First-principles data

Task: estimate the MACE-MPA-0 (machine-learned potential) result for CoNiCu intermetallic (P3m1, trigonal) (remark: without LO-TO splitting).
Answer: top zone-centre optical mode 245 cm-1

Q: What does r2SCAN give for MnFePt4Ni4 intermetallic (P2/m, monoclinic) (remark: not the ground state)?
A: The N(E) within ~0.4 eV of EF is 0.907 states/eV per atom, the spin polarisation near the Fermi level is -46.76 %, the highest zone-center phonon frequency of the computed cell is 316.9 cm-1, the largest atomic spin magnetic moment is 3.673 Bohr magnetons and the energy of mixing ΔE_mix (reference states: FePt2Ni2 and MnPt2Ni2, both in space group R-3m) is -2.415 meV per atom.

Task: estimate the LDA result for ordered Mg0.75Hg0.25S0.75Se0.25 (Cm, monoclinic).
Answer: average volume per atom 23.8 Å^3/atom

Task: estimate the MACE-MPA-0 (machine-learned potential) result for PbCd3S4 (Cm) (remark: without LO-TO splitting).
Answer: top zone-centre optical mode 281 cm-1

Task: estimate the r2SCAN result for Nb2AsP (Pmc21).
Answer: crystal density 6.980 g/cm^3, average nearest-neighbor distance 2.529 Å, a-axis length 3.491 Å, cell length b 6.390 Å, cell length c 6.222 Å and Nb-site bond length averaged over the 6 nearest neighbours 2.631 Å

Task: estimate the PET-OMat-S (machine-learned potential) result for HfCo2Ag (P4/mmm).
Answer: bulk modulus 159 GPa

Task: estimate the vdW-DF2 result for magnesium lithium vanadium oxide (MgLiVO4) (Cmcm, orthorhombic).
Answer: lowest optical-branch frequency at the BZ center (negative for an imaginary mode) 117.4 cm-1

Task: estimate the r2SCAN result for ZrRhAl2 intermetallic (Cmcm, orthorhombic).
Answer: enthalpy of formation -0.85 eV/atom

Task: estimate the PBEsol result for La5YAu4Ag2 intermetallic (I4mm, tetragonal).
Answer: bulk modulus 71 GPa

Q: What does r2SCAN give for Na2HgSiS2Se2 (C2, monoclinic)?
A: The average volume per atom is 24.1 Å^3/atom.

Task: estimate the r2SCAN result for CaLaAgGa intermetallic (F-43m, cubic) (at the lattice parameters of CaLaCuGa).
Answer: N(E) within ~0.2 eV of EF 0.598 states/eV per atom and mean Fermi velocity ⟨vF⟩ 4.738 10⁵ m/s

Task: estimate the r2SCAN result for dolomite-type SrMgC2O6 (remark: without LO-TO splitting).
Answer: top zone-centre optical mode 1454 cm-1

Q: What does PET-MAD-S 1.6 (machine-learned potential) give for Zn2SnTeSe3 (Cm, monoclinic)?
A: The enthalpy of formation is -0.58 eV/atom.

Task: estimate the LDA result for NaCa2AsO (P4/mmm, tetragonal).
Answer: lowest optical-branch frequency at the BZ center (negative for an imaginary mode) 108.4 cm-1

Q: What does HSE06 give for ZrCoAs (F-43m) (+2.4% biaxial strain in the (001) plane) (remark: without LO-TO splitting)?
A: The top zone-centre optical mode is 255 cm-1.

Task: estimate the rev-vdW-DF2 result for magnesium telluride (R-3m, rhombohedral) (under biaxial strain of +1% in the (0001) plane).
Answer: energy difference ΔE with respect to the unstrained lattice 1.524 meV per atom and average in-plane normal stress (+ tensile, − compressive) 0.723 GPa